Crystal; Symmetry; Case; Method; Result
Cs3OsO4; I4/mmm, No. 139; neutral O-site vacancy (VO), 32-atom cell, chemical potentials of the pure elements; MACE-MPA-0 (machine-learned potential); energy of formation 2.69 eV
marrite (AgPbAsS3); -; -; TM; calculated Eg (direct) 1.345 eV
NbPtGe; Pnma, No. 62; -; DFT (PBEsol); atomic volume 15.7 Å³ per atom
Ir3Co4Pt; P4mm, No. 99; (110) surface plane, 7.5 Å thick; hybrid DFT (HSE06); magnetization M 1.48 μ_B/atom